Calculated properties

| formula | space group | case | theory | plasma frequency of the Drude term [eV] |
|---|---|---|---|---|
| FeB-type HfB | Pnma | - | r2SCAN, from the optical spectrum | 4.85 |
| In4PSr | Cmcm | - | r2SCAN, from the optical spectrum | 5.05 |
| Cd7PSr | I4mm | - | r2SCAN, from the optical spectrum | 4.97 |
| CsO9Os3 | P6/mmm | wavelength: 633, thickness: 10 | r2SCAN, from the optical spectrum | 4.98 |
| Nb3N4 | P63/m | - | r2SCAN, from the optical spectrum | 2.37 |
| ScMg3Pt4 | Im-3m | - | r2SCAN, from the optical spectrum | 5.83 |
| Ac2Se3SnTe4 | Cmcm | - | r2SCAN+rVV10, from the optical spectrum | 5.44 |
| Cu4GaZn3 | Im-3m | - | r2SCAN, from the optical spectrum | 8.84 |
| KTa3S6 | P-62m | - | r2SCAN, from the optical spectrum | 2.53 |
| CsTe6Th2 | Immm | - | r2SCAN, from the optical spectrum | 3.65 |
| In3MgPd4 | Im-3m | wavelength: 633, thickness: 10 | PBEsol, from the optical spectrum | 7.48 |
| Bi2Sn5Y3 | Cmmm | - | r2SCAN+rVV10, from the optical spectrum | 4.30 |
| Br3RbSc | P63/mmc | - | r2SCAN+rVV10, from the optical spectrum | 2.02 |
| CNb2SiV | Cmcm | - | r2SCAN, from the optical spectrum | 3.56 |
| Mg3NiPt2Sn3 | P-62m | - | r2SCAN, from the optical spectrum | 5.32 |
| AlMg3Sr2 | P63/mmc | - | r2SCAN, from the optical spectrum | 3.06 |
| Li2MgGa | F-43m | - | r2SCAN, from the optical spectrum | 6.42 |
| Li2RhSb | F-43m | - | r2SCAN, from the optical spectrum | 6.37 |
| CaAlGe | P-6m2 | - | r2SCAN, from the optical spectrum | 4.42 |
| GaPtSc | Pnma | - | r2SCAN, from the optical spectrum | 4.69 |
| AgO | P6222 | - | r2SCAN, from the optical spectrum | 3.39 |
| ordered SrIn2.5Al0.5 | P4/mmm | - | r2SCAN, from the optical spectrum | 6.35 |
| Na5In2S2 | Cmcm | - | r2SCAN+rVV10, from the optical spectrum | 3.70 |
| F2I4Ir | I4/mmm | - | r2SCAN, from the optical spectrum | 3.89 |